- zincblende MgSe, temperature: 300, carriers: electrons, doping: 19: AMSET in r2SCAN mobility of electrons at 300 K by AMSET 198 cm²/(V s), Seebeck coefficient with 10¹⁹ electrons per cm³ at 300 K by AMSET -129 μV/K, peak power factor with electrons at 300 K by AMSET 4.3 μW/(cm K²)